First-principles data

Fe2Sc3B2N3 (#139) by r2SCAN -> mean Bader atomic volume of iron 10.8 Å3, mean Bader atomic volume of scandium 9.0 Å3, mean Bader atomic volume of boron 7.2 Å3, mean Bader atomic volume of nitrogen 13.7 Å3
ZnPdP2O7 (#74) by r2SCAN -> mean Bader atomic volume of zinc 9.4 Å3, mean Bader atomic volume of palladium 15.2 Å3, mean Bader atomic volume of phosphorus 2.7 Å3, mean Bader atomic volume of oxygen 13.0 Å3
BaO (#194) by r²SCAN+rVV10 -> mean Bader atomic volume of barium 28.6 Å3, mean Bader atomic volume of oxygen 20.4 Å3
ErTiGe (P4/nmm) by r2SCAN -> mean Bader atomic volume of erbium 17.7 Å3, mean Bader atomic volume of titanium 14.3 Å3, mean Bader atomic volume of germanium 29.4 Å3